We ran RPBE on Pt_2 on clean RuO2(110) (unreacted with the surface) (remark: the same calculation in r2SCAN+rVV10 missed its lab check; the slab's magnetism may be an artefact; the heaped form may be barely stable, or a saddle) and found that its E_upright/heaped − E_flat is 1.50 eV. We ran r²SCAN+rVV10 on a 6-atom Zn cluster on monolayer WS2 (unreacted with the surface) (remark: this method missed its lab check; a larger cell may hold a lower, longer shape) and found that its E_upright/heaped − E_flat is 0.24 eV. When an adsorbed Pd4 cluster on the basal plane of monolayer 1T-SnS2 (unreacted with the surface) is calculated with r²SCAN+rVV10 (remark: this method missed its lab check; rests on an intact structure that is metastable against reacting with the surface; the flat form isn't level), the E_upright/heaped − E_flat is 1.22 eV. We ran PBEsol on Sb_4 on clean InP(110) (unreacted with the surface) (remark: the same calculation in r2SCAN+rVV10 missed its lab check) and found that its E_upright/heaped − E_flat is 0.36 eV. When a supported Pd_4 cluster on a single layer of MoTe2 (unreacted with the surface) is calculated with PBEsol (remark: the same calculation in r2SCAN+rVV10 missed its lab check; rests on an intact structure that is metastable against reacting with the surface), the E_upright/heaped − E_flat is 0.02 eV. We ran PBEsol on Zn_5/(2×2)-O/Ru(0001) (θ_O = 0.25 ML, O at hcp sites) (unreacted with the surface) (remark: the same calculation in r2SCAN+rVV10 missed its lab check; a larger cell may hold a lower, longer shape; rests on an intact structure that is metastable against reacting with the surface) and found that its E_upright/heaped − E_flat is 0.71 eV. We ran r²SCAN+rVV10 on a 3-atom Sb cluster on bare Ge(100), with buckled dimers (p(2×2)) (unreacted with the surface) (remark: this method missed its lab check) and found that its E_upright/heaped − E_flat is 0.55 eV. When 2-atom Mg cluster supported on α-cristobalite SiO2(101) with a single-silanol density of 4.9 nm⁻² (unreacted with the surface) is calculated with r²SCAN+rVV10 (remark: this method missed its lab check; may include a change of the surface itself), the E_upright/heaped − E_flat is 0.08 eV.